Relaxed structures from a DFT study of As on Se's site at the Zn core of the 30° Shockley partial in ZnSe (F-43m)

They can include metastable forms and reference structures, such as a clean host or a free molecule. Learned potentials proposed many of the starting structures, and made any amorphous part.

The defect in the dipole's cell (AsSe287Zn288, charge +1), relaxed in r2SCAN:
576
Lattice="21.4935 -19.6491 0.9503 20.2659 19.6491 -1.1305 0 0 16.0278" pbc="T T T"
Se 11.012 9.392 -0.544
Zn 27.24 10.233 -0.518
Se 27.234 12.673 -0.473
Se 15.691 6.121 -0.386
Se 22.66 6.124 -0.351
Zn 24.964 6.954 -0.416
Se 17.991 9.388 -0.378
Se 24.935 9.401 -0.426
Zn 13.338 10.193 -0.44
Zn 20.307 10.208 -0.374
Se 13.364 12.661 -0.432
Zn 15.692 13.469 -0.359
Zn 22.633 13.492 -0.376
Zn 22.72 3.676 -0.275
Zn 18.009 6.933 -0.349
Se 20.319 12.664 -0.347
Se 22.681 15.948 -0.297
Zn 18.082 16.763 -0.258
Se 25.234 -0.426 -0.082
Zn 20.583 0.403 -0.11
Zn 27.491 0.466 -0.138
Zn 25.424 -2.877 0.105
Se 30.205 -3.625 0.221
Se 13.912 -6.97 0.331
Zn 30.189 -6.116 0.316
Zn 11.543 -2.894 0.28
Zn 9.289 -6.198 0.534
Se 9.28 -3.766 0.597
Zn 32.556 -2.898 0.571
Se 37.243 -3.717 0.668
Zn 4.728 -2.861 0.776
Se 39.712 -0.426 0.821
Se 4.881 -0.404 0.949
Se 32.773 -0.411 0.857
Zn 9.404 0.36 0.948
Zn 37.422 0.417 0.859
Zn 2.583 0.432 1
Se 37.608 2.862 1.07
Zn 5.123 3.691 1.209
Zn 33.075 3.77 1.188
Se 33.065 6.196 1.268
Zn 30.741 0.692 1.385
Se 9.812 2.789 1.356
Zn 7.519 6.92 1.397
Se 30.743 3.047 1.462
Se 12.165 6.063 1.523
Zn 28.413 7.015 1.454
Se 28.401 9.448 1.479
Zn 26.084 13.485 1.544
Zn 12.175 3.575 1.559
Zn 26.16 3.708 1.65
Se 26.125 6.15 1.592
Zn 14.487 6.899 1.605
Zn 21.492 6.94 1.65
Se 14.497 9.368 1.57
Se 21.465 9.391 1.628
Zn 16.819 10.189 1.623
Zn 23.775 10.215 1.583
Se 16.845 12.651 1.644
Se 23.775 12.665 1.617
Se 16.942 2.851 1.711
Se 23.884 2.853 1.742
Zn 19.249 3.669 1.737
Se 19.182 6.121 1.66
Zn 19.166 13.476 1.662
Se 19.222 15.935 1.737
Zn 21.542 16.774 1.718
Se 14.846 -0.432 1.916
Se 21.76 -0.421 1.911
Se 28.705 -0.403 1.915
Zn 17.134 0.405 1.891
Zn 24.052 0.411 1.898
Se 24.272 -16.766 2.12
Zn 19.654 -15.945 2.143
Se 19.615 -3.684 2.073
Se 26.638 -3.67 2.133
Zn 14.972 -2.883 2.121
Zn 21.921 -2.871 2.066
Se 19.711 -13.494 2.213
Se 26.669 -13.499 2.233
Zn 22.027 -12.669 2.193
Se 22.046 -10.213 2.208
Zn 17.411 -9.399 2.245
Zn 24.365 -9.402 2.223
Se 17.378 -6.95 2.217
Se 24.356 -6.941 2.181
Zn 19.686 -6.136 2.167
Zn 26.676 -6.139 2.226
Zn 28.964 -2.876 2.176
Zn 15.115 -12.659 2.291
Se 29.023 -10.25 2.312
Se 15.103 -10.218 2.328
Se 31.358 -6.944 2.342
Zn 12.744 -6.158 2.336
Se 12.692 -3.721 2.285
Zn 31.342 -9.425 2.395
Zn 10.457 -9.418 2.479
Se 10.442 -6.983 2.528
Zn 33.694 -6.167 2.512
Se 33.741 -3.692 2.58
Zn 8.154 -2.927 2.617
Zn 36.094 -2.895 2.673
Se 5.838 -3.718 2.759
Zn 40.872 0.422 2.834
Se 8.303 -0.526 2.86
Se 36.249 -0.432 2.854
Zn 33.994 0.463 2.879
Se 1.405 -0.415 2.976
Zn 6.049 0.414 2.99
Zn 36.479 3.708 3.078
Se 6.29 2.854 3.218
Se 34.159 2.887 3.186
Zn 31.909 6.998 3.287
Zn 8.677 3.546 3.387
Se 8.681 6.049 3.404
Zn 29.559 3.816 3.468
Se 29.583 6.23 3.455
Zn 10.996 6.903 3.507
Se 11.009 9.381 3.46
Zn 27.232 10.235 3.492
Se 27.225 12.671 3.537
Se 13.407 2.821 3.608
Se 15.682 6.105 3.617
Zn 24.955 6.959 3.594
Se 17.987 9.381 3.628
Se 24.93 9.403 3.583
Zn 13.334 10.192 3.563
Zn 20.303 10.204 3.632
Se 13.361 12.663 3.57
Zn 15.691 13.469 3.646
Zn 22.631 13.487 3.63
Se 27.328 2.888 3.67
Zn 15.728 3.646 3.687
Zn 22.718 3.68 3.735
Se 22.656 6.126 3.658
Zn 18 6.924 3.655
Se 20.317 12.66 3.659
Se 22.676 15.943 3.708
Zn 18.083 16.764 3.749
Se 20.424 2.85 3.754
Se 11.346 -0.54 3.935
Se 18.301 -0.421 3.906
Se 25.235 -0.423 3.923
Zn 13.607 0.377 3.864
Zn 20.595 0.405 3.903
Zn 27.489 0.464 3.89
Se 20.79 -16.776 4.139
Zn 23.113 -15.941 4.123
Se 16.146 -3.692 4.128
Se 23.112 -3.681 4.084
Zn 18.443 -2.871 4.068
Zn 25.426 -2.878 4.114
Se 23.18 -13.487 4.194
Zn 18.563 -12.671 4.223
Zn 25.504 -12.671 4.226
Se 18.567 -10.219 4.245
Se 25.533 -10.21 4.233
Zn 20.881 -9.402 4.212
Se 20.859 -6.947 4.175
Se 27.866 -6.932 4.246
Zn 16.211 -6.14 4.222
Zn 23.173 -6.139 4.176
Se 30.207 -3.617 4.23
Se 16.249 -13.495 4.287
Zn 13.938 -9.411 4.339
Zn 27.86 -9.406 4.295
Se 13.911 -6.97 4.33
Zn 30.19 -6.112 4.324
Zn 11.531 -2.917 4.32
Se 11.625 -10.218 4.468
Zn 9.274 -6.193 4.551
Se 9.253 -3.764 4.624
Zn 32.561 -2.903 4.582
Se 37.243 -3.717 4.674
Zn 4.723 -2.872 4.786
Se 39.717 -0.425 4.832
Se 4.838 -0.413 4.941
Se 32.779 -0.415 4.871
Zn 37.426 0.416 4.873
Zn 2.555 0.436 4.986
Se 37.596 2.863 5.072
Zn 5.111 3.699 5.206
Zn 33.084 3.781 5.212
Se 33.064 6.201 5.282
Zn 30.743 0.669 5.407
Se 9.905 2.79 5.45
Zn 7.511 6.936 5.37
Se 30.754 3.031 5.459
Se 12.188 6.108 5.532
Zn 28.41 7.013 5.469
Se 28.401 9.443 5.483
Zn 12.212 3.644 5.582
Se 26.123 6.151 5.596
Zn 14.51 6.92 5.61
Se 14.505 9.383 5.574
Se 21.462 9.392 5.635
Zn 16.827 10.197 5.628
Zn 23.771 10.218 5.593
Se 16.849 12.658 5.649
Se 23.775 12.668 5.626
Zn 26.084 13.494 5.554
Se 16.93 2.848 5.712
Se 23.886 2.853 5.746
Zn 19.239 3.666 5.74
Zn 26.159 3.712 5.668
Se 19.176 6.119 5.667
Zn 21.485 6.94 5.658
Zn 19.17 13.48 5.668
Se 19.226 15.938 5.744
Zn 21.547 16.778 5.726
Se 14.811 -0.43 5.895
Se 21.767 -0.422 5.922
Se 28.701 -0.406 5.929
Zn 10.289 0.351 5.865
Zn 17.108 0.402 5.878
Zn 24.057 0.411 5.912
Se 24.265 -16.764 6.123
Zn 19.648 -15.946 6.149
Se 19.617 -3.684 6.082
Se 26.637 -3.671 6.143
Zn 14.974 -2.875 6.124
Zn 21.924 -2.872 6.074
Se 19.708 -13.495 6.22
Se 26.664 -13.493 6.228
Zn 22.027 -12.672 6.202
Se 22.045 -10.215 6.216
Zn 24.365 -9.404 6.232
Se 17.379 -6.951 6.224
Se 24.355 -6.942 6.19
Zn 19.687 -6.136 6.175
Zn 26.676 -6.142 6.238
Zn 28.963 -2.884 6.191
Zn 15.117 -12.655 6.303
Se 15.1 -10.215 6.335
Se 29.021 -10.24 6.307
Zn 17.41 -9.399 6.253
Se 31.359 -6.945 6.348
Zn 12.748 -6.18 6.346
Se 12.704 -3.743 6.295
Zn 31.344 -9.427 6.399
Zn 10.458 -9.43 6.488
Se 10.445 -6.996 6.528
Zn 33.695 -6.169 6.52
Se 33.742 -3.694 6.589
Zn 8.147 -2.883 6.657
Zn 36.094 -2.897 6.682
Se 5.84 -3.709 6.769
Zn 40.885 0.419 6.848
Se 8.203 -0.448 6.86
Se 36.249 -0.434 6.862
Zn 5.974 0.471 6.945
Zn 33.996 0.462 6.906
Se 1.424 -0.411 6.992
Zn 36.478 3.709 7.088
Se 6.283 2.897 7.212
Se 34.158 2.887 7.197
Zn 31.909 6.998 7.312
Zn 8.664 3.671 7.366
Se 8.669 6.129 7.395
Zn 29.559 3.815 7.482
Se 29.583 6.228 7.457
Zn 11.005 6.915 7.52
Se 11.012 9.391 7.469
Zn 27.234 10.239 7.499
Se 27.232 12.677 7.54
Se 13.443 2.846 7.618
Se 15.691 6.121 7.628
Zn 24.953 6.96 7.605
Se 17.99 9.389 7.636
Se 24.931 9.405 7.588
Zn 13.338 10.193 7.571
Zn 20.306 10.208 7.642
Se 13.364 12.661 7.576
Zn 22.633 13.492 7.639
Se 27.327 2.887 7.674
Zn 15.755 3.668 7.702
Zn 22.711 3.678 7.739
Se 22.654 6.126 7.662
Zn 18.008 6.933 7.666
Se 20.319 12.664 7.668
Zn 15.693 13.469 7.654
Se 22.68 15.948 7.717
Se 20.416 2.849 7.757
Zn 18.082 16.762 7.756
Se 18.282 -0.42 7.903
Se 25.238 -0.423 7.934
Zn 13.711 0.42 7.913
Zn 20.582 0.403 7.905
Zn 27.492 0.464 7.919
Se 11.469 -0.472 7.971
Se 20.791 -16.777 8.143
Zn 23.115 -15.944 8.133
Se 16.142 -3.691 8.133
Se 23.113 -3.681 8.092
Zn 18.439 -2.868 8.074
Zn 25.427 -2.877 8.126
Se 23.184 -13.489 8.202
Zn 18.56 -12.67 8.231
Zn 25.512 -12.68 8.236
Se 25.535 -10.216 8.241
Zn 20.88 -9.402 8.218
Se 20.859 -6.947 8.182
Zn 16.21 -6.141 8.228
Zn 23.173 -6.138 8.184
Se 30.208 -3.62 8.239
Se 16.247 -13.495 8.296
Se 18.566 -10.219 8.252
Zn 27.864 -9.419 8.307
Se 13.911 -6.973 8.344
Se 27.868 -6.941 8.254
Zn 30.19 -6.116 8.332
Zn 11.543 -2.894 8.294
Zn 13.938 -9.414 8.352
Se 11.624 -10.217 8.479
Zn 9.288 -6.198 8.548
Se 9.28 -3.766 8.611
Zn 32.561 -2.898 8.592
Se 37.244 -3.718 8.681
Zn 4.728 -2.86 8.79
Se 39.714 -0.427 8.834
Se 32.778 -0.415 8.886
Zn 37.426 0.416 8.881
Se 4.881 -0.404 8.963
Zn 2.582 0.431 9.014
Zn 9.404 0.36 8.962
Se 37.601 2.863 9.075
Zn 5.122 3.691 9.223
Zn 33.076 3.769 9.239
Se 33.064 6.195 9.297
Zn 30.748 0.689 9.428
Se 9.812 2.788 9.37
Zn 7.518 6.919 9.411
Se 30.744 3.045 9.457
Se 12.165 6.063 9.537
Zn 28.412 7.013 9.484
Se 28.401 9.445 9.486
Zn 12.175 3.575 9.574
Se 26.122 6.15 9.6
Zn 14.487 6.899 9.619
Se 14.496 9.368 9.583
Se 21.465 9.391 9.643
Zn 16.818 10.188 9.637
Zn 23.775 10.215 9.602
Se 23.774 12.665 9.632
Zn 26.083 13.485 9.561
Se 16.941 2.85 9.725
Se 23.876 2.851 9.747
Zn 26.151 3.709 9.679
Se 19.181 6.12 9.675
Zn 21.491 6.939 9.668
Se 16.844 12.651 9.658
Zn 19.165 13.475 9.676
Zn 21.541 16.774 9.733
Zn 19.249 3.669 9.753
Se 19.221 15.934 9.751
Se 14.846 -0.432 9.93
Se 21.76 -0.422 9.924
Se 28.708 -0.403 9.943
Zn 17.134 0.405 9.904
Zn 24.052 0.41 9.921
Se 24.272 -16.767 10.133
Se 19.615 -3.684 10.086
Zn 14.972 -2.883 10.134
Zn 21.921 -2.872 10.081
Zn 19.649 -15.946 10.153
Se 19.709 -13.495 10.225
Se 26.668 -13.5 10.246
Zn 22.026 -12.67 10.206
Se 22.045 -10.214 10.221
Zn 24.364 -9.403 10.237
Se 17.378 -6.95 10.231
Se 24.355 -6.942 10.195
Zn 19.685 -6.137 10.181
Zn 26.676 -6.14 10.242
Se 26.64 -3.67 10.15
Zn 28.967 -2.88 10.204
Zn 15.113 -12.659 10.317
Se 29.023 -10.252 10.325
Se 15.102 -10.219 10.345
Zn 17.41 -9.399 10.261
Se 12.692 -3.722 10.298
Zn 31.341 -9.428 10.408
Se 31.358 -6.948 10.355
Zn 12.743 -6.159 10.351
Zn 10.457 -9.42 10.501
Se 10.442 -6.984 10.541
Zn 33.695 -6.175 10.524
Se 33.747 -3.705 10.59
Zn 8.153 -2.927 10.632
Zn 36.095 -2.895 10.689
Se 5.837 -3.718 10.774
Zn 40.872 0.421 10.849
Se 8.302 -0.526 10.874
Se 36.255 -0.435 10.869
Zn 33.997 0.464 10.933
Se 1.406 -0.415 10.99
Zn 6.048 0.413 11.004
Zn 36.474 3.704 11.092
Se 6.289 2.853 11.232
Se 34.171 2.886 11.211
Zn 31.896 6.989 11.331
Zn 8.676 3.545 11.401
Se 8.68 6.048 11.418
Se 29.577 6.216 11.454
Zn 10.995 6.901 11.521
Se 11.008 9.379 11.474
Zn 27.237 10.227 11.508
Se 27.226 12.666 11.549
Se 13.408 2.821 11.622
Zn 29.594 3.774 11.582
Se 15.682 6.105 11.632
Zn 24.963 6.953 11.617
Se 17.987 9.381 11.643
Se 24.933 9.399 11.597
Zn 13.333 10.19 11.577
Zn 20.303 10.203 11.648
Se 13.361 12.659 11.585
Zn 22.631 13.487 11.646
Se 27.312 2.885 11.668
Zn 15.729 3.647 11.702
Se 22.66 6.124 11.672
Zn 18.001 6.923 11.67
Se 20.317 12.659 11.674
Zn 15.69 13.468 11.661
Se 22.675 15.942 11.723
Se 20.426 2.85 11.768
Zn 22.724 3.676 11.752
Zn 18.081 16.763 11.764
Se 11.347 -0.54 11.948
Se 18.3 -0.421 11.919
Se 25.234 -0.427 11.938
Zn 13.607 0.377 11.878
Zn 20.595 0.404 11.917
Zn 27.494 0.468 11.936
Se 20.787 -16.776 12.149
Zn 23.11 -15.943 12.136
Se 16.146 -3.691 12.142
Se 23.108 -3.684 12.098
Zn 18.443 -2.871 12.082
Zn 25.422 -2.879 12.132
Se 23.178 -13.488 12.207
Zn 18.562 -12.671 12.238
Zn 25.503 -12.673 12.239
Se 25.531 -10.213 12.246
Zn 20.881 -9.403 12.225
Se 20.857 -6.948 12.188
Zn 16.21 -6.14 12.237
Zn 23.172 -6.141 12.19
Se 30.213 -3.628 12.246
Se 16.253 -13.497 12.304
Se 18.569 -10.219 12.259
Zn 27.859 -9.41 12.309
Se 13.911 -6.969 12.344
Se 27.866 -6.938 12.259
Zn 30.19 -6.115 12.337
Zn 11.531 -2.917 12.334
Zn 13.935 -9.412 12.358
Se 11.625 -10.22 12.483
Zn 9.274 -6.194 12.565
Se 9.253 -3.765 12.638
Zn 32.576 -2.907 12.596
Se 37.242 -3.719 12.689
Zn 4.722 -2.873 12.801
Se 39.72 -0.426 12.847
Se 32.774 -0.452 12.88
Zn 37.428 0.414 12.89
Se 4.837 -0.414 12.956
Zn 2.554 0.436 13.001
Se 37.602 2.862 13.085
Zn 5.109 3.698 13.22
Zn 32.997 3.76 13.242
Se 33.086 6.206 13.299
Zn 30.74 0.716 13.422
Zn 7.51 6.934 13.384
Se 9.904 2.79 13.464
As 30.77 3.021 13.477
Se 12.188 6.108 13.546
Zn 28.432 6.996 13.484
Se 28.404 9.435 13.496
Zn 12.212 3.644 13.596
Se 26.134 6.143 13.611
Zn 14.51 6.92 13.624
Se 14.504 9.383 13.59
Se 21.465 9.39 13.649
Zn 16.826 10.197 13.643
Zn 23.776 10.215 13.607
Se 23.776 12.666 13.639
Zn 26.086 13.49 13.567
Se 16.933 2.849 13.726
Zn 26.177 3.697 13.684
Se 19.178 6.118 13.681
Zn 21.49 6.938 13.673
Se 16.848 12.657 13.664
Zn 19.168 13.479 13.682
Zn 21.546 16.778 13.74
Se 23.891 2.852 13.762
Zn 19.244 3.666 13.755
Se 19.226 15.938 13.759
Se 14.811 -0.429 13.909
Se 21.764 -0.422 13.935
Se 28.701 -0.441 13.942
Zn 10.289 0.35 13.879
Zn 17.109 0.402 13.892
Zn 24.055 0.41 13.924
Se 24.262 -16.765 14.136
Se 19.616 -3.682 14.096
Zn 14.975 -2.874 14.138
Zn 21.923 -2.872 14.088
Zn 19.648 -15.948 14.163
Se 19.71 -13.496 14.234
Se 26.663 -13.494 14.242
Zn 22.026 -12.674 14.216
Se 22.043 -10.218 14.23
Zn 24.363 -9.409 14.246
Se 17.381 -6.946 14.238
Se 24.349 -6.95 14.203
Zn 19.688 -6.134 14.188
Se 26.625 -3.69 14.155
Zn 28.948 -2.891 14.197
Zn 15.118 -12.646 14.319
Se 15.108 -10.206 14.35
Se 29.02 -10.243 14.321
Zn 17.414 -9.394 14.267
Zn 26.67 -6.153 14.251
Se 12.704 -3.741 14.308
Zn 31.343 -9.429 14.413
Se 31.358 -6.949 14.362
Zn 12.748 -6.179 14.36
Zn 10.458 -9.43 14.502
Se 10.446 -6.995 14.542
Zn 33.695 -6.177 14.537
Se 33.745 -3.707 14.609
Zn 8.147 -2.884 14.671
Zn 36.092 -2.895 14.696
Se 5.841 -3.712 14.783
Se 8.203 -0.448 14.874
Se 36.244 -0.434 14.875
Zn 40.885 0.419 14.863
Zn 33.983 0.47 14.884
Se 1.424 -0.412 15.007
Zn 5.974 0.471 14.959
Zn 36.485 3.708 15.106
Se 6.283 2.897 15.226
Se 34.187 2.887 15.211
Zn 31.897 6.995 15.302
Zn 8.663 3.671 15.38
Zn 29.606 3.778 15.395
Se 8.668 6.129 15.41
Se 29.581 6.223 15.488
Zn 11.005 6.916 15.534
Se 13.443 2.847 15.632
Se 27.337 2.89 15.702
Zn 15.756 3.669 15.716
Se 20.422 2.85 15.772
Se 18.283 -0.418 15.917
Zn 13.712 0.42 15.927
Se 11.47 -0.471 15.985
Zn 23.115 -15.945 16.148
Se 16.142 -3.69 16.147
Se 23.11 -3.683 16.106
Zn 18.439 -2.867 16.088
Se 20.791 -16.777 16.159
Se 23.184 -13.49 16.217
Zn 18.564 -12.669 16.245
Zn 20.881 -9.402 16.232
Se 20.858 -6.947 16.196
Zn 16.21 -6.139 16.242
Zn 23.172 -6.139 16.197
Se 16.256 -13.494 16.308
Zn 25.512 -12.681 16.25
Se 18.569 -10.217 16.266
Se 25.534 -10.218 16.255
Zn 27.864 -9.421 16.321
Se 27.867 -6.945 16.268
Zn 13.936 -9.412 16.363
Se 11.625 -10.216 16.493
